Calculated properties

Experimentally, unstrained IrAl (Pm-3m) has a density of 13.709 g/cm³ (X-ray). We ran r2SCAN on B2 IrAl [No. 221] (under biaxial strain of +1.5% in the (110) plane) and found that its calculated density is 13.33 g/cm3, its average nearest-neighbour interatomic distance is 2.585 Å, its minimum distance from Al to its nearest neighbors is 2.585 Å, its d_max from Al to its first coordination shell is 2.631 Å and its ε_⊥ (normal to the (110) plane) is -1.163 %. We ran HSE06 on Ta3NbCo4Ge4 [No. 215] (-0.5% uniaxial strain parallel to [110]) and found that its calculated density is 10.76 g/cm3, its average nearest-neighbour interatomic distance is 2.437 Å, its minimum distance from Ta to its nearest neighbors is 2.438 Å, its d_max from Ta to its first coordination shell is 2.447 Å and its mean lateral strain ε_lat is 0.133 %. We ran PBEsol on GaAlN2 [No. 10] and found that its calculated density is 5.852 g/cm3, its average nearest-neighbour interatomic distance is 2.054 Å, its unit-cell edge length a is 5.067 Å, its unit-cell parameter b is 2.924 Å, its unit-cell parameter c is 7.165 Å and its ∠(a, c) of the conventional cell is 90.02 °. We ran r2SCAN on PtRh5 [No. 189] and found that its calculated density is 13.99 g/cm3, its average nearest-neighbour interatomic distance is 2.701 Å, its unit-cell edge length a is 4.697 Å, its unit-cell parameter c is 4.408 Å and its average Rh-site bond length (12 nearest neighbors) is 2.707 Å. When Au3In [No. 139] is calculated with r2SCAN, the calculated density is 15.95 g/cm3, the average nearest-neighbour interatomic distance is 2.943 Å, the unit-cell edge length a is 4.162 Å, the unit-cell parameter c is 8.485 Å and the average Au-site bond length (12 nearest neighbors) is 2.962 Å. We ran r2SCAN on MoTiAl2 [P4/mmm] and found that its calculated density is 5.338 g/cm3, its average nearest-neighbour interatomic distance is 2.709 Å, its unit-cell edge length a is 3.831 Å, its unit-cell parameter c is 4.191 Å and its average Ti-site bond length (12 nearest neighbors) is 2.796 Å. When SrSc2O4 (Pnma) is measured, the density is 4.59 g/cm³. We ran PBEsol on SrSc2O4 [No. 11] and found that its calculated density is 4.218 g/cm3, its average nearest-neighbour interatomic distance is 2.137 Å, its unit-cell edge length a is 6.134 Å, its unit-cell parameter b is 4.108 Å, its unit-cell parameter c is 7.704 Å and its ∠(a, c) of the conventional cell is 101.6 °. We ran r2SCAN on Ga7P2As3Sb2 [No. 160] and found that its calculated density is 5.098 g/cm3, its average nearest-neighbour interatomic distance is 2.442 Å, its unit-cell edge length a is 4.059 Å, its unit-cell parameter c is 69.73 Å and its average Ga-site bond length (4 nearest neighbors) is 2.489 Å. When KBaSeBr [No. 123] is calculated with r2SCAN, the calculated density is 3.841 g/cm3, the average nearest-neighbour interatomic distance is 3.290 Å, the unit-cell edge length a is 4.653 Å, the unit-cell parameter c is 6.696 Å and the average Br-site bond length (6 nearest neighbors) is 3.309 Å. As measured, TiCr2 (Fd-3m) has a = 6.91 Å (C15). We ran r2SCAN on TiCr2 [Fd-3m] and found that its calculated density is 6.352 g/cm3, its average nearest-neighbour interatomic distance is 2.551 Å, its unit-cell edge length a is 6.823 Å and its average Ti-site bond length (16 nearest neighbors) is 2.860 Å. When MgZnGe2O6 [No. 15] is calculated with r2SCAN, the calculated density is 4.974 g/cm3, the average nearest-neighbour interatomic distance is 1.798 Å, the unit-cell edge length a is 9.701 Å, the unit-cell parameter b is 9.017 Å, the unit-cell parameter c is 5.175 Å and the ∠(a, c) of the conventional cell is 102.5 °. When AlSe [P63/mmc] is calculated with r2SCAN+D3(BJ), the calculated density is 4.451 g/cm3, the average nearest-neighbour interatomic distance is 2.711 Å, the unit-cell edge length a is 3.685 Å, the unit-cell parameter c is 6.722 Å and the minimum Al–neighbor distance d_min is 2.711 Å.